Calculated properties

At the r2SCAN+rVV10//rev-vdW-DF2 level, the reaction N2H4* → NH2NH* + H* on Rh(111) precovered with 11.9 F per nm² (1.01 nm² cell) (remark: the same calculation in rev-vdW-DF2 missed its lab check on clean surfaces' barriers; a lower path, on which other bonds change too, may exist; the slab's lower magnetic state isn't used) shows an activation barrier from the adsorbed reactant of 2.47 eV, a reverse activation barrier from the separately adsorbed products of 1.22 eV and an energy of the transition state less that on the clean surface, both relative to the gas of -0.16 eV.